Computed values

formula, space group, case, functional, result
RhAuS2 (01-15) surface, R-3m, terminated by half a layer of Au over S, r2SCAN, change in distance of the outermost Au atoms from the slab midplane on relaxation -1.16 Å
CrMnAs, P4/nmm, "(100) surface, ending in CrMnAs over CrMnAs", r2SCAN, change in distance of the outermost Cr atoms from the slab midplane on relaxation -0.03 Å; change in distance of the outermost Mn atoms from the slab midplane on relaxation -0.34 Å; change in distance of the outermost As atoms from the slab midplane on relaxation 0.10 Å
shandite Rh3Sn2S2, R-3m, "(10-11) surface, ending in half a plane of RhSn over S", r2SCAN, change in distance of the outermost Sn atoms from the slab midplane on relaxation -0.16 Å; change in distance of the outermost Rh atoms from the slab midplane on relaxation -0.16 Å
antimony selenide (01-12) surface, R-3c, terminated by Se over Sb, r²SCAN+rVV10, change in distance of the outermost Se atoms from the slab midplane on relaxation 0.03 Å